ordered Ga0.6Al0.4P0.4Sb0.6 (Imm2); PBE (remark: doubtful: it includes the strain energy of another functional's geometry); formation energy from the elements: -0.23 eV atom⁻¹
HfMo2N3 (P6_3/mmc); PBEsol; density of states within about 0.4 eV of the Fermi energy: 0.331 states/eV per atom; energy relative to the P-6m2 ordering: -20.34 meV per atom
RhNiCuAl3 (Cmcm); PBEsol; density of states within about 0.4 eV of the Fermi energy: 0.384 states/eV per atom
AlCu (Pm-3m); SevenNet-l3i5 (machine-learned potential) (remark: without LO-TO splitting); ω_max(Γ): 210 cm^-1
TaNbO5 (P21/m); HSE06@PBE; calculated Eg: 4.09 eV
barium carbonate (BaCO3) (Pnma); PBE+D4 (remark: doubtful: it includes the strain energy of another functional's geometry); formation energy from the elements: -2.31 eV atom⁻¹; vs expt.: formation enthalpy = -1216.3 kJ/mol (witherite, 298 K)
HfZrSi2O8 (I-4m2), +1.5% biaxial strain in the (001) plane; optB88-vdW; V/N: 11.2 A^3/atom
PdPt3Si4 (Amm2); r2SCAN; density of states within about 0.2 eV of the Fermi energy: 0.125 states/eV per atom